Simulation summary

interstitial nitrogen just below the Co/Si-terminated (100) surface of CoSi, 10.3 N/nm² adlayer (8 per cell), weakest-bound atom placed in its most stable position at most 2.15 Å beneath the surface, all others adsorbed by rev-vdW-DF2 (remark: this method missed its lab check on pure metals; metastable, as a structure with a displaced host atom lies lower; reference state: metastable, as a structure with another adatom moved lies over 1 eV lower) => energy relative to the adsorbed state N* -0.27 eV
interstitial nitrogen just below the Si/Ti-terminated (0001) surface of Ti<sub>5</sub>Si<sub>3</sub>, 10.4 N/nm² adlayer (5 per cell), weakest-bound atom placed in its most stable position at most 2.15 Å beneath the surface, all others adsorbed by r²SCAN+rVV10 on rescaled rev-vdW-DF2 geometries (remark: the same calculation in rev-vdW-DF2 missed its lab check on pure metals; the slab may have a lower magnetic state; metastable, as a structure with one of the layer's atoms under the surface lies lower; reference state: metastable, as a structure with one of the layer's atoms under the surface lies lower) => energy relative to the adsorbed state N* -3.37 eV